Compound; Symmetry; System; Functional; Result
BaHfAsPO₈; Cm; +2.4% biaxial strain in the (100) plane, other dimensions held; HSE06; "mean nearest-neighbour (NN) spacing 1.738 Å; d_min(P–first shell) 1.509 Å; maximum first-shell P–neighbour separation r_max 1.555 Å"
ThSeF₂; Pmmn; on the lattice of ThSF2; r²SCAN; "mean nearest-neighbour (NN) spacing 2.530 Å; average distance from the Se site to its 16 nearest neighbors 3.194 Å"
MgMnCoPt; F-43m; on the lattice of MgMnRhPt; r²SCAN; "mean nearest-neighbour (NN) spacing 2.672 Å; average distance from the Co site to its 8 nearest neighbors 2.672 Å"
SnB₂ZrO₆; R-3; on the lattice of SnB2TiO6; r²SCAN; "mean nearest-neighbour (NN) spacing 1.538 Å; average distance from the Zr site to its 6 nearest neighbors 2.060 Å"